amorphous In-Ga-O with In:Ga = 1:1, Ga atom (with a share of the trapped electrons; neighbours O at 1.89, 1.89 and 1.96 Å; nearest metal Ga at 2.66 Å; 1.53 Å from the defect) at an O vacancy (charge 0; the missing O was bonded to 3 Ga; nearest metals Ga at 1.5 Å, Ga at 1.6 Å, Ga at 2.4 Å, In at 3.4 Å and Ga at 3.4 Å) by HSE06 on r2SCAN geometries (remark: such values missed their lab check; a learned potential made the glass; the sign means little, as η is near 1) → quadrupole coupling C_Q of ⁷¹Ga -15.4 MHz, field-gradient asymmetry η 1
reaction Mo(PF3)* → Mo* + PF3* on Mo/Si-terminated tetragonal MoSi2(110) by RPBE//rev-vdW-DF2 (remark: this method puts whole depositions too far uphill; a ligand is bound by another atom than usual) → reaction energy (each species adsorbed separately) -0.02 eV
a-In–Ga–Zn–O with cation ratio In:Ga:Zn = 2:1:2, O atom (bonded to 1 In and 2 Ga at 1.83 to 2.18 Å), sample 5, generated by quenching, no defect introduced by HSE06 on r2SCAN geometries (remark: such values missed their lab check; a learned potential made the glass) → quadrupole coupling C_Q of ¹⁷O 5.26 MHz
silicon, Te–Ga defect pair (TeSi–GaSi), net magnetization 0 μB (q = +1), 1 μB (q = 0) by DD-r2SCAN (remark: depends on the cell's size; such values missed their lab check) → vertical emission energy if radiative (electron capture at charge +1) 0.10 eV, vertical photoionization energy (electron release from charge 0) 0.15 eV, vertical emission energy if radiative (hole capture at charge 0) 1.00 eV, vertical photoionization energy (hole release from charge +1) 1.05 eV
amorphous Ga-Zn-O with Ga:Zn = 1:1, O atom (of a hydroxyl; neighbours Ga at 1.87 Å (which has 4 O), Zn at 2.04 Å (4 O); H at 0.967 Å; 0.97 Å from the defect) at an O vacancy holding two H (charge +2; as one H on metal and a hydroxyl; the missing O was bonded to 2 Ga and 1 Zn; nearest metals Zn at 1.7 Å, Ga at 1.8 Å, Ga at 3.0 Å, Ga at 3.1 Å and Ga at 3.6 Å) by HSE06 on r2SCAN geometries (remark: such values missed their lab check; a learned potential made the glass; includes a lasting rearrangement of the glass; the sign means little, as η is near 1) → quadrupole coupling C_Q of ¹⁷O 7.19 MHz, field-gradient asymmetry η 0.86
amorphous Ga-Zn-O with Ga:Zn = 1:5, O atom (bonded to 4 Zn; 3.09 Å from the defect) at an O vacancy holding one H (charge +1; as H on metal; the missing O was bonded to 1 Ga and 3 Zn; nearest metals Ga at 1.7 Å, Zn at 2.0 Å, Zn at 2.3 Å, Zn at 2.4 Å and Zn at 3.4 Å) by LAK on r2SCAN geometries (remark: such values missed their lab check; a learned potential made the glass; the sign means little, as η is near 1) → quadrupole coupling C_Q of ¹⁷O 1.33 MHz
α-cristobalite SiO₂(101) surface with 4.9 single silanol groups per nm², band of the antisymmetric Hf-O stretch of OH bonded to Hf (one mode per cell) at the reacting site before the step Hf-O-H* + Hf(NMe2)4 → Hf-O-Hf(NMe2)3* + HNMe2 (earlier: HfCl4 binds at O-H and loses Cl as HCl, then H2O replaces the grafted group's Cl with OH, releasing HCl (three times)), supercell cross-section 1.6 nm² by DFT (PBEsol) → mean length of the stretching bonds 2.040 Å
HfZrO4 (Pc), W on Hf's site next to Y on Hf's site, polar orthorhombic phase, Hf and Zr in alternate (001) planes, charge 0, spin 1/2, about C1 symmetry, nucleus: Hf with 7 O at 2.08 to 2.22 Å, 3.75 Å from the atom with the most spin by PBEsol on HSE06 geometries → net spin on the atom (in its Voronoi cell) 0.002 electrons
Ti replacing Al at the coincidence-site interface joining the (110) face of NiAl to the N-terminated (0001̄) face of wurtzite AlN, most open Al site, solute density 1/0.93 nm⁻², coincidence cell 8:11, twist 12.4°, ε(AlN) = 3.7%, -2.7% by r2SCAN meta-GGA (remark: not checked against measurements; an idealized interface, with no sites tried inside the AlN) → segregation energy from a substitutional site in bulk NiAl (negative if bound) -0.31 eV
FE Hf₀.₅Zr₀.₅O₂(111) (Pca2_1) between (111)-oriented rhodium plates with no voltage across them, 6 cation planes thick, ordered alloy, fcc Rh strained to fit the film, abrupt single-domain model, polarization counted from cubic fluorite, with 1/2 O removed and 1/2 F added for each outermost cation at its top interface, polarized toward the top interface by TASK on r2SCAN+rVV10 geometries (remark: the same calculation in HSE06 missed its lab check) → electron barrier (interface that the polarization points away from) 2.42 eV, electron barrier (interface that the polarization points toward) 2.38 eV, hole barrier (interface that the polarization points away from) 2.88 eV, hole barrier (interface that the polarization points toward) 2.92 eV
tungsten (Im3̄m), ordered alloy with Ag substituting for 1 of 16 W atoms, neutral W₁₅Ag supercell, space group Pm-3m, uniaxial tension along [100], transverse stresses relaxed by r2SCAN meta-GGA → transverse strain (along [010], at 1% tensile strain) -0.3 %, transverse strain (along [010], at 2.5% tensile strain) -0.7 %, transverse strain (along [010], at 5% tensile strain) -1.5 %, transverse strain (along [010], at 7.5% tensile strain) -2.2 %, transverse strain (along [010], at 10% tensile strain) -3.1 %, transverse strain (along [010], at 12.5% tensile strain) -4.0 %
Si/Ti-terminated Ti₅Si₃(0001) with one Si atom 5.1 Å below the surface replaced by W by r2SCAN+rVV10 on rescaled rev-vdW-DF2 geometries (remark: the same calculation in rev-vdW-DF2 missed its lab check on pure metals; the slab may have a lower magnetic state; run without spin, though it may be magnetic) → substitution energy (W taken from solid W, Si returned to solid Si) 3.44 eV
amorphous In-Ga-O with In:Ga = 1:5, O atom (bonded to 3 Ga; 3.86 Å from the defect) at an O vacancy with two H 3.9 and 4.1 Å away (charge 0; as two H on metals; the missing O was bonded to 3 Ga; the metals nearest to the vacant site are Ga at 2.1 Å, Ga at 2.1 Å, Ga at 2.8 Å, Ga at 2.9 Å and Ga at 2.9 Å) by r2SCAN meta-GGA (remark: such values missed their lab check; a learned potential made the glass; includes a lasting rearrangement of the glass) → quadrupole coupling C_Q of ¹⁷O 5.12 MHz, field-gradient asymmetry η 0.09
4H-silicon carbide (P6₃mc), substitutional Ag on the Si site (AgSi), 4H polytype, hexagonal silicon site, q = -1, 2 unpaired spins, without phonon-carrier scattering, orientation-averaged by HSE06 (partly with r2SCAN force constants) + T-matrix and Boltzmann transport (remark: the same calculation in r2SCAN missed its lab check on dopants that give free carriers; the defect's scattering is probably a little low; leaves out scattering by the defect's spin or reorientation; may not be converged in the phonon mesh; rough, as its electronic state depends on the k-points; the force constants are rough) → lattice thermal conductivity at 300 K (1e17 defects/cm³) 465 W/(m K), lattice thermal conductivity at 300 K (1e18 defects/cm³) 422 W/(m K), lattice thermal conductivity at 300 K (1e19 defects/cm³) 287 W/(m K), lattice thermal conductivity at 300 K (1e20 defects/cm³) 119 W/(m K)
solid Os(C5H4Br)(C5H5) (C5H4Br has SMILES Brc1ccc[cH-]1), molecular solid, P21/m, 2 f.u. per primitive cell, assumed isostructural with the ruthenium analogue by rev-vdW-DF2 (remark: this method missed its lab check on differences between like compounds) → change in zero-point energy on sublimation -2.7 kJ/mol
bare (100)-oriented TiC surface, ordered monolayer of the thiol C8H18S (R-SH → RS* + ½ H2, R = octyl), 3.57 molecules/nm², 1 per cell by optB88-vdW on rev-vdW-DF2 geometries (remark: not checked against measurements; noisy by about 0.05 eV) → work function of the uncoated surface 4.70 eV
zinc oxide, F–Ag defect pair (FO–AgZn), Q = +1, S = 1/2, point group ~Cs by PBEsol on HSE06 geometries → net spin on all the Ag atoms 0.33 electrons, net spin on all the F atoms 0.00 electrons, net spin on all the O atoms 0.59 electrons, net spin on all the Zn atoms 0.08 electrons
hydroxylated monoclinic ZrO2(-111), with 4.5 bridging OH per nm², O atom (bonded to C, and to Zr of the surface; one of 2 alike) of intact adsorbed CO2, coverage 0.75 per nm² by r2SCAN+rVV10 (remark: a bond of the surface opens) → bond length O-C 1.24 Å, bond length O-Zr (to the surface) 2.41 Å, height above the adsorbate-free surface's top heavy atom 0.6 Å
N on O's site near the interface of amorphous HfO2 on amorphous InGa3Zn2O8, 0.6 Å into the amorphous InGa3Zn2O8 from interface 1, at a site bonded to 1 Ga + 1 Hf + 1 Zn, Fermi level at the VBM of amorphous InGa3Zn2O8, against N2 molecules and O2 molecules by HSE06 hybrid DFT (remark: one site in one model; not checked against measurements) → formation energy (charge 0) 4.67 eV, formation energy (charge -1) 7.08 eV
cubic diamond (carbon), N–Be defect pair (NC–BeC), charge +1, spin 1, about C3v symmetry, nucleus: C with 4 C at 1.51 to 1.55 Å, 1.51 Å from the atom with the most spin, mean of 6 alike by DD-PBE0 on HSE06 geometries → isotropic ¹³C hyperfine coupling a -1.14 MHz, axial ¹³C hyperfine coupling b (A∥ = a + 2b) 2.01 MHz, net spin on the atom (in its Voronoi cell) 0.026 electrons
hydroxylated α-Al₂O₃(0001) (15.3 bridging OH nm⁻²), reaction O-H* + O-In(OH)2* → (O)2In(OH)* + H2O (condensation; following O-H* + InMe3 → O-InMe2* + CH4 and then O-InMe2* + H2O → O-InMe(OH)* + CH4 and then O-InMe(OH)* + H2O → O-In(OH)2* + CH4; the grafted In is bonded to one O and two OH of the surface), slab area 1.37 nm² per cell by HSE06-D3(BJ)//r2SCAN+rVV10 (remark: not checked against measurements) → activation barrier 0.78 eV, reverse barrier (from the adsorbed products) 0.13 eV, overall barrier (largest rise from any state to a later one, desorption included) 1.32 eV
N dangling bond (backed by three Ga) near the interface of Si₃N₄ on GaN(11̄00), 0.8 Å within the GaN at interface 1, EF = VBM(GaN), H₂ molecule as reference by r2SCAN meta-GGA (remark: one site in one model; the carrier is trapped on other atoms nearby; not checked against measurements) → formation energy from the H-passivated site (charge 0) 2.23 eV
the reactant complex of the gas-phase ligand exchange RuHCl3 + BH3 → RuH2Cl2 + BH2Cl, singlet by PW6B95-D3(BJ)//ωB97X-D3(BJ) (remark: not checked against measurements; a ground state's spin is unsure) → enthalpy at 298 K relative to the separated reactants -64.6 kJ/mol
monoclinic hafnium oxide (P2₁/c), Ta–Sn defect pair (TaHf–SnHf), charge 0, spin 1/2, about C1 symmetry, nucleus: O with 2 Hf at 2.02 to 2.10 Å and 1 Sn at 2.08 Å, 2.08 Å from the atom with the most spin by r2SCAN on HSE06 geometries (remark: this charge is never the stable one; in a test radical the isotropic part was over 25% off the all-electron value) → isotropic ¹⁷O hyperfine coupling a -64.0 MHz, axial ¹⁷O hyperfine coupling b (A∥ = a + 2b) -8.80 MHz